| Crystal | Space group | Case | Functional | Remark | dNN(Au–C) at q = +2 [Å] | Magnitude of the Au displacement from its lattice site for defect charge +2 [Å] | dNN(Au–N) at q = 0 [Å] | Magnitude of the Au displacement from its lattice site for defect charge 0 [Å] | dNN(Au–N) at q = -1 [Å] | Magnitude of the Au displacement from its lattice site for defect charge -1 [Å] |
|---|---|---|---|---|---|---|---|---|---|---|
| Si2CN4 | Aea2 | substitutional Au on the Si site (Au_Si) | DFT (r2SCAN) | this charge state isn't settled | 1.94 | 1.13 | 2.01 | 0.51 | 2.00 | 0.58 |